Calculated properties

When tetragonal Mg2SeS in P4/mmm is calculated with DFT-PBE, the formation energy from the elements is -1.32 eV per atom.
We ran DFT (LDA) on 2H-SiC in P63mc (initial structure: wurtzite) (remark: doubtful: it includes the strain energy of another functional's geometry) and found that its formation energy from the elements is -0.29 eV per atom. In experiments on SiC (phase not stated), the formation enthalpy is -65.3 kJ/mol, or -0.338 eV/atom (298 K).
When Zr2V2WRe in C2/m is calculated with DFT-PBE, the formation energy from the elements is -0.25 eV per atom.
When rhombohedral NbBSi2 in R3m is calculated with WC (remark: doubtful: it includes the strain energy of another functional's geometry), the formation energy from the elements is 0.04 eV per atom.
We ran DFT-PBE on tetragonal TaSbO5 in I4mm and found that its formation energy from the elements is -1.75 eV per atom.
When tetragonal Hg4ZnTe5 (mercury zinc telluride) in I-4m2 is calculated with AM05, the formation energy from the elements is -0.19 eV per atom.
We ran WC on Sn4SSeTe6 in Pm (remark: doubtful: it includes the strain energy of another functional's geometry) and found that its formation energy from the elements is -0.18 eV per atom.
When monoclinic In4Ga2PAs5 in C2 is calculated with DFT-PBE (remark: doubtful: it includes the strain energy of another functional's geometry), the formation energy from the elements is -0.26 eV per atom.